Task: estimate the DFT-PBEsol result for ordered Zr0.125Ti0.875Si [Amm2, orthorhombic].
Answer: cell length a 3.637 Å, b 14.97 Å, c-axis length 8.654 Å, theoretical density 4.589 g/cm³ and average distance from each atom to its closest neighbor 2.594 Å

Q: What does DFT-PBEsol give for SnSi2 [Fm-3m, cubic] (remark: doubtful: it includes the strain energy of another functional's geometry)?
A: The heat of formation is 0.70 eV/atom.